Simulation summary

* monoclinic ZrO₂, F-for-O substitution, charge 0, spin 1/2, on the O site with 3 Zr at a mean 2.09 Å, about C1 symmetry, nucleus: Zr with 7 O at 2.06 to 2.29 Å, 5.73 Å from the atom with the most spin: DD-PBE0 on HSE06 geometries (remark: hardly checked against measurements for such a metal; the orbital term is left out, and may be large; the isotropic part lacks core polarization) ⁹¹Zr anisotropic hyperfine coupling constant b (A∥ = a + 2b) 0.46 MHz